DFT results

| Compound | Space group | Case | Theory | Remark | Result |
|---|---|---|---|---|---|
| V4Co5Sb5 | I-4 | (100) biaxial strain, ε = -1% | GGA-PBEsol | - | volume 16.3 Å³ per atom |
| Mn4Fe2GaSn | Pmmm | - | LDA (VWN) | - | density of states within about 0.2 eV of the Fermi level 0.957 states/eV per atom; spin polarisation near the Fermi level 23.16 %; largest spin moment on one atom 2.135 μB |
| WRu4Ag3 | I4/mmm | - | PET-OMat-S (machine-learned potential) | - | shear modulus (Hill average) 79.28 GPa; Young's modulus (Hill average) 208.4 GPa; elastic constant C11 285.5 GPa; elastic constant C12 154.6 GPa; elastic constant C13 143.1 GPa; elastic constant C33 240.2 GPa |
| Sc3Fe2Au | P4/mmm | - | PET-OMat-S (machine-learned potential) | - | energy of formation -0.32 eV per atom |
| TiMnTe4 | P-3m1 | (0001) biaxial strain, ε = -1.5% | PBEsol+DMFT | - | largest lasting moment of a d shell in the paramagnet 2.855 μB; largest instantaneous moment of a d shell 3.137 μB |
| ScAgTe2 | P3m1 | - | GGA-PBEsol | - | bulk modulus 55 GPa |
| Pt3AgCu4 | Pmm2 | -1% [010] uniaxial strain | r2SCAN+D3(BJ)-ATM | - | volume 13.6 Å³ per atom |
| ZnCdSb8 | P-1 | - | PET-MAD-S 1.6 (machine-learned potential) | - | volume 31.4 Å³ per atom |
| Ga5AsSb4 | I-4 | - | GGA-PBEsol | - | elastic constant C44 40.18 GPa; Poisson's ratio (Hill average) 0.252; Vickers hardness (empirical estimate) 4.834 GPa; longitudinal speed of sound in a polycrystal 4.169 km/s; transverse speed of sound in a polycrystal 2.402 km/s; elastic Debye temperature 263.9 K |
| FeAg3 | Pm-3m | - | TM | not the ground state | energy of formation 0.41 eV per atom |
| K2PuCl6 | P-3m1 | - | PET-OMat-S (machine-learned potential) | without LO-TO splitting | top optical phonon 289 cm⁻¹ |
| Sc2FeAlC | P4/mmm | at 3 GPa | MACE-MPA-0 (machine-learned potential) | - | volume 14.6 Å³ per atom |
| La2Zr2Se7 | Fd-3m | - | GGA-PBEsol | - | mean electron mass 0.27 electron masses |
| Ca3NbFe2S9 | P-3m1 | using the Sr3NbFe2S9 cell parameters | GGA-PBEsol | - | net moment 0.45 μB per atom |
| FeIrPt6 | I4/mmm | - | GGA-PBEsol | - | energy of formation -0.09 eV per atom |
| Lu6CN2 | C2/m | - | MACE-MPA-0 (machine-learned potential) | - | energy of formation -0.96 eV per atom |